Within r²SCAN+U+rVV10, rhombohedral AgVI3 (space group R3c) is found to have a density of 5.80 g/cm³ and an energy above competing phases of 78 meV/atom. Within revTPSS, TaNbIr8 (space group Amm2) is found to have a formation energy of -0.5 eV/atom. orthorhombic LiAl3Si2N6 (space group Pmc21) was studied in GW (G₀W₀@r²SCAN), where its calculated band gap equals 5.8 eV. Within BEEF-vdW against the same mixture relaxed again, trigonal TaMo2C2 (space group P-3m1) (compare: mixture) is found to have an energy in BEEF-vdW above the mixture of its competing phases of 2 meV per atom.